DFT results

[rev-vdW-DF2] the reaction SiOH* → OH* + Si* on Mo(321) (remark: not checked against measurements): reaction energy (each species adsorbed separately) = -0.97 eV
[HSE06-D3(BJ)//r2SCAN+rVV10] hydrogen-passivated silicon (110) surface, reaction H* + H* → H2(g) (recombinative desorption) at two bonded surface atoms (Si-H and Si-H), slab model with a 1.25 nm² lateral cell (remark: not checked against measurements): reaction energy (to the separated products) = 2.25 eV, reaction energy (to the adsorbed products, before desorption) = 2.16 eV, desorption energy of the gaseous product = 0.09 eV
[rev-vdW-DF2//r2SCAN+rVV10] Ru(0001) clean surface, reaction C5H5* → C5H4* + H* (ligand's decomposition on a metal; following CpH → C5H5* + H), slab model with a 1.01 nm² lateral cell (remark: not checked against measurements): reaction energy = 0.34 eV
[optB88-vdW//rev-vdW-DF2] AlF2I* → AlF2* + I* step on the Al-terminated γ-TiAl(110) slab (remark: this method puts whole depositions too far uphill): reaction energy (each species adsorbed separately) = 0.29 eV
[rev-vdW-DF2] CHC* → CH* + C* on Ir(211) (remark: not checked against measurements): reaction energy (each species adsorbed separately) = 0.23 eV
[optB88-vdW//r2SCAN+rVV10] bare W(110), reaction MoOCl4 → MoOCl3* + Cl* at a full inhibitor layer of butanethiol (bound by BuSH → C4H9* + S* + ½ H2; 2.7 per nm²), 1.48 nm² cell (remark: not checked against measurements; the inhibitors move aside, over an unknown barrier): reaction energy (from the separated reactants to the adsorbed products) = -3.03 eV
[optB88-vdW//rev-vdW-DF2] surface reaction SiO(ads) → O(ads) + Si(ads) on Al/Ni-terminated NiAl(110) (remark: not checked against measurements): reaction energy (each species adsorbed separately) = 0.13 eV
[optB88-vdW//rev-vdW-DF2] dissociation of adsorbed SiH3N(CH3)2 into adsorbed SiH2N(CH3)2 and adsorbed H on the Si-terminated (021) surface of C49-TiSi2 (indexed with a < c < b) (remark: not checked against measurements; the surface itself rearranges): reaction energy (each species adsorbed separately) = -0.32 eV
[optB88-vdW//rev-vdW-DF2] reaction Rh(hfac)(CO)2* → Rh(CF3C(O)CC(CF3)O)(CO)2* + H* on Rh(111), hfac: hexafluoroacetylacetonate (remark: this method puts whole depositions too far uphill): reaction energy (each species adsorbed separately) = 0.41 eV
[HSE06-D3(BJ)//r2SCAN+rVV10] a-MoO3 surface (4.1 OH nm⁻²) representing the native oxide of molybdenum, reaction O-H* + MoO2(acac)2 → O-MoO2(acac)* + Hacac (MoO2(acac)2 = bis(acetylacetonato)dioxomolybdenum), 1.46 nm² of surface per supercell (remark: not checked against measurements; one patch of a glass that a learned potential made): reaction energy (from the separated reactants to the adsorbed products) = -1.16 eV
[optB88-vdW//rev-vdW-DF2] the reaction Al(CH3CH(CH2)CH3)Cl* → AlCl* + CH3CH(CH2)CH3* on Al/Sc-terminated Al3Sc(111) (remark: this method puts whole depositions too far uphill): reaction energy (each species adsorbed separately) = 0.47 eV
[r2SCAN+rVV10] fluorosilicate glass (SiOF) with 7% F (modelled as Si36F8O68), reaction Si-F + HF → Si-F + HF of one molecule with one Si-F bond, at one 1.58 Å bond picked for a low transition state, with the attacked Si bonded to F at 1.58, O at 1.60, O at 1.61 and O at 1.61 Å, and the leaving F to Si at 1.58 Å, the 1st of 2 such (remark: this method missed its lab check on reaction energies; the glass is a bond-switching model; an exchange, so it measures only a rearrangement of the glass): reaction energy (from the free gas and the empty glass, with the by-product removed to the gas, negative if favourable) = 0.00 eV
[rev-vdW-DF2//r2SCAN+rVV10] amorphous HfO2 with 6.7 OH per nm², carrying the product of O-H* + RuCp2 → O-Ru(C5H5)* + CpH, reaction Ru(C5H5)* + H2 → RuH* + CpH, 1.19 nm² of surface per supercell (remark: not checked against measurements; a structure isn't fully relaxed; one patch of a glass that a learned potential made; the reference surface relaxed to a lower form): reaction energy (from the separated reactants to the separated products) = 3.41 eV
[rev-vdW-DF2//r2SCAN+rVV10] clean Cu(111) surface, reaction Et2S2 → C2H5S* + C2H5S* (Et2S2 = diethyl disulfide), 0.88 nm² of surface per supercell (remark: not checked against measurements): reaction energy (from the separated reactants to the adsorbed products) = -2.29 eV
[r2SCAN+rVV10] amorphous SiO2 with 4.1 OH per nm², reaction Mo(cht)(CO)3 → Mo(cht)(CO)2* + CO (Mo(cht)(CO)3 = tricarbonyl(cycloheptatriene)molybdenum) at a full inhibitor layer of bis(dimethylamino)dimethylsilane (bound by SiMe2(NMe2)2 + H* → SiC4H12N* + C2H7N; 2.1 per nm²), 1.45 nm² cell (remark: not checked against measurements; one patch of a glass that a learned potential made; other bonds change too; the slab has a lower form): reaction energy (from the separated reactants to the adsorbed products) = 0.95 eV, reaction energy (from the separated reactants to the separated products) = 1.08 eV
[r2SCAN+rVV10] TiN (100), bare, reaction [C2H5O]* + MoO2Cl2 → Cl* + [C2H5O]MoO2Cl at a full inhibitor layer of ethanol (bound by EtOH → C2H5O* + ½ H2; 6.7 per nm²), less one molecule per cell,, 1.78 nm² of surface per supercell (remark: not checked against measurements; its electronic state is in doubt): reaction energy (from the separated reactants to the separated products) = 0.17 eV
[rev-vdW-DF2] CH3N(CH)CHCHNCH3* fragmentation step giving CH3NCHCH* + CH3NCH* on a CoSi(100) slab with an Co/Si mixed termination (remark: not checked against measurements): reaction energy (each species adsorbed separately) = -0.27 eV
[rev-vdW-DF2] Cl transfer from adsorbed Al(N(CH3)2)3Cl to the Al-terminated Al3Ti(110) surface to leave adsorbed Al(N(CH3)2)3 (remark: this method puts whole depositions too far uphill): reaction energy (each species adsorbed separately) = -0.14 eV
[optB88-vdW//rev-vdW-DF2] the reaction SiI3CH3* → CH3* + SiI3* on Si-terminated tetragonal MoSi2(112) (remark: not checked against measurements): reaction energy (each species adsorbed separately) = -1.24 eV
[r2SCAN+rVV10//rev-vdW-DF2] hydrogen transfer from adsorbed Si2H6 to the Si-terminated HfSi(210) surface (b < c < a setting) to form adsorbed SiH3SiH2 (remark: not checked against measurements): reaction energy (each species adsorbed separately) = -0.59 eV
[r2SCAN+rVV10//rev-vdW-DF2] the reaction Al(C2H5)3Br* + TaBr4* → Al(C2H5)2Br* + Ta(C2H5)Br4* on Al-terminated Al3Ta(110) (remark: this method puts whole depositions too far uphill): reaction energy (each species adsorbed separately) = 0.08 eV